AgCa6Pd5, (010)-oriented film, thickness ≈ 15 Å, indexed as {110} in the underlying cubic cell | r2SCAN | E_vac − E_F: 2.8 eV